Simulation summary

Task: estimate the DFT-HSE06 result for the cesium potassium sulfide CsKS (space group R-3m).
Answer: E_form -1.1 eV per atom